Simulation summary

crystal; space group; system; functional; remark; result
La2Ni2O5; C2/c; Au(Ni) (6-fold site), 1 out of 8; DFT (r2SCAN); doubtful; total spin moment per cell 5 μ_B
AgAuS2(010) surface; C2/m; 7.2 Å thick film; DFT (r2SCAN); -; electron work function 4.6 eV